Within RPBE//rev-vdW-DF2, Ru(EtCp)(dmpd) adsorbed on Ru(0001) precovered with 7.5 NH per nm² (1.59 nm² cell, dmpd: 2,4-dimethylpentadienyl) (remark: the same calculation in rev-vdW-DF2 missed its lab check on clean surfaces; it binds differently on the clean surface) is found to have a change in adsorbate binding energy from the clean surface (positive = weakened, negative = strengthened) of -0.02 eV.
Within ωB97M-V//ωB97X-D3(BJ), the gas-phase dissociative ionization e⁻ + MoHCl2 → MoHCl⁺ (rearranged) + Cl + 2 e⁻ (remark: not checked against measurements) is found to have a thermochemical onset at 0 K of 11.99 eV.
the [B(OH)3-F]⁻ + OH⁻ reaction (B–F bond cleavage, aqueous) (extra explicit H2O: 3, etchant: 1 mol/L, mechanism: dissociative) was studied in ωB97M-V/C-PCM//B3LYP-D4 (remark: this method missed its lab check; continuum solvation is poor at so high a charge), where its free energy of the pre-reaction complex with respect to the isolated reactants at 25 °C equals 31.2 kJ/mol, its Gibbs energy of the first transition state relative to the separated reactants (B-F breaks, 25 °C) equals 50.1 kJ/mol, its ΔG of INT relative to isolated reactants at 25 °C (bond broken, vacated site empty) equals 12.0 kJ/mol, its ΔG_TS2 (B-O bond forming + H transfer, T = 25 °C, relative to the free reactants) equals 51.9 kJ/mol and its relative free energy of the product complex (PC) at 25 °C, with the sum of the isolated reactants set to zero equals -2.3 kJ/mol.
Within GGA-PBEsol, Cl at the Σ13 (431) symmetric tilt grain boundary about [-111] in fcc Cu (one impurity atom per 0.98 nm²) (remark: the same calculation in r2SCAN missed its lab check) is found to have a min E_seg vs. substitutional solute in bulk Cu (E_seg < 0: segregation favored) of -1.12 eV.